Calculated properties

Calculations on Au_Ga in zinc-blende gallium arsenide (charge 0, spin 1, about C3v symmetry, nucleus: As with 3 Ga at 2.43 to 2.46 Å and 1 Au at 2.53 Å, 2.53 Å from the atom with the most spin, mean of 3 alike) with r2SCAN on HSE06 geometries (remark: the ground state is unsure; sensitive to the k-mesh; rough, as it's sensitive to the k-mesh) yield a ⁷⁵As nuclear quadrupole coupling constant of 39.2 MHz.